Crystal & Symmetry & Theory & Remark & Energy of mixing from Al4C3 and Ga4C3 in the R-3m structure [meV/atom] \\
\hline
Al3GaC3 & No. 6 & r2SCAN0 & doubtful: it includes the strain energy of another functional's geometry & 4.679 \\